First-principles data

[rev-vdW-DF2] fragmentation of adsorbed Mo(CO)3 into Mo(CO)2 and CO adspecies on Si-terminated t-MoSi2(112): Mo-C distance in the transition state (breaking bond) = 2.31 Å, magnitude of the transition state's imaginary frequency (rigid slab) = 119 cm-1, net Bader charge on the adsorbate in the transition state = -0.41 e, zero-point correction to the forward barrier = -0.04 eV